Computed values

1. Al2 Sc1 (space group Cmmm, #65): r2SCAN nearest neighbours (Sc–Al) 2.85 Å, nearest neighbours (Al–Al) 2.88 Å